Calculated properties

Within r2SCAN+D3(BJ)-ATM, ordered MgSe₀.₇₅S₀.₂₅ in #221 is found to have a max. Γ phonon freq. (computed cell) of 247.0 1/cm and an energy relative to the composition-weighted average of MgS and MgSe in their Fm3̄m forms of 15.86 meV per atom.

Within Tersoff (force field), ordered Si₀.₂₅Ge₀.₇₅ in #115 is found to have a max. Γ phonon freq. (computed cell) of 434.2 1/cm and a mixing energy relative to Si and Ge in the Fd3̄m structure of 6.123 meV per atom.

the cesium rubidium sodium oxide Cs₅Rb₆NaO₁₂ in #25 was studied in MACE-MPA-0 (machine-learned potential), where its max. Γ phonon freq. (computed cell) equals 773.1 1/cm.

Within DFT (PBE), a two-dimensional crystal of Al₄Ga₂Te₃Se₃ is found to have a max. Γ phonon freq. (computed cell) of 422.4 1/cm.

Within SevenNet-0 (machine-learned potential), ordered AgI₀.₅Br₀.₅ in #123 is found to have a max. Γ phonon freq. (computed cell) of 96.89 1/cm and an energy relative to the composition-weighted average of AgBr and AgI in their Fm3̄m forms of -2.726 meV per atom.

zirconium tetrachloride in #13 was studied in PBE+D3(BJ), where its max. Γ phonon freq. (computed cell) equals 395.9 1/cm.

Within MEAM (force field), the Mn-Fe-Co-Ni compound Mn₄Fe₈CoNi₃ in #107 is found to have a max. Γ phonon freq. (computed cell) of 275.9 1/cm and an energy relative to the composition-weighted average of MnFe₂Co and MnFe₂Ni in their P4mm forms of 1.467 meV per atom.

Within DFT (PBEsol), HfTiGe2O8 in Immm is found to have a max. Γ phonon freq. (computed cell) of 817.6 1/cm and an energy relative to the composition-weighted average of HfGeO₄ and TiGeO₄ in their Cmmm forms of 3.988 meV per atom.